Calculated properties

| compound | system | method | remark | result |
|---|---|---|---|---|
| the reaction Ti(HCl)(NH)Cl* → Ti(NH)Cl* + HCl* on N/Ti-terminated TiN(100) | - | rev-vdW-DF2 | this method missed its lab check; freeing the products takes more than this barrier; a reactant or product has no intact minimum | reaction barrier measured from the adsorbed reactant 0.04 eV |
| the gas-phase dissociative electron attachment e⁻ + PbO2 → PbO + O⁻ | - | CCSD(T)//ωB97X-D3(BJ) | not checked against measurements; some of this molecule's thresholds have a large triples correction | thermodynamic energy threshold E_thr at 0 K 0.28 eV |
| Ge(100)-(2×1), with one H on each dimer atom | band of the Ge-H stretch of GeH bonded to three Ge (3 modes per cell) at the reacting site before the step Ge-H* + MoO2Cl2 → Ge-MoO2Cl* + HCl, 1.3 nm² cell | r2SCAN+rVV10 | - | average length of the bonds undergoing the stretching vibration 1.541 Å; Cartesian interatomic force constant along the bond 15.0 eV/Å² |
| a-InGaZnO4 | Ga atom (bonded to 4 O; 2.98 Å from the defect) at interstitial H (charge -1; as H on metal; nearest metals Zn at 1.7 Å, Ga at 1.8 Å, Zn at 2.7 Å, Ga at 2.9 Å and Zn at 3.0 Å) | DFT-r2SCAN | not checked against measurements; a learned potential made the glass; usually not the lowest form at this charge; without the cell's charged background, about 0.2 eV higher per unit of positive charge; with the core hole its sign may differ | initial-state Ga 1s core-level binding energy shift relative to the Ga average in the defect-free film -0.06 eV; initial-state ΔBE(Ga 1s) vs. the same atom without the defect 0.05 eV |